CsCl-type LiPd (#221), +3% (111) biaxial strain, out-of-plane dimension fixed / DFT (LDA) / mean density of states in a window of roughly ±0.2 eV centred on EF: 0.352 states/eV per atom / average band velocity magnitude at EF: 7.637 10⁵ m/s / strain energy Es: 13.78 meV atom⁻¹ / direction-averaged in-plane stress σip (positive for tension): 5.977 GPa